First-principles data

When gaseous ZrCpH3 (name: (cyclopentadienyl)trihydridozirconium) is calculated with ωB97X-D3(BJ), the shortest center-to-ligand Zr-C distance is 2.468 angstrom, the longest Zr–C distance from the central atom to a ligand is 2.480 angstrom, the Zr(center)–H(ligand) distance is 1.867 angstrom, the minimum Cp–Zr–H angle is 106 °, the largest Cp(centroid)–Zr–H angle is 107 ° and the θ_min(H–Zr–H) is 111 °.
We ran ωB97X-D3(BJ) on gaseous ZrCpMe3⁺ (doublet, cation of: (cyclopentadienyl)trimethylzirconium) and found that its shortest center-to-ligand Zr-C distance is 2.172 angstrom, its longest Zr–C distance from the central atom to a ligand is 2.556 angstrom, its carbon–zirconium–carbon angle is 105 °, its lowest value of ∠C–Zr–Cp is 111 ° and its maximum C–Zr–Cp angle is 119 °.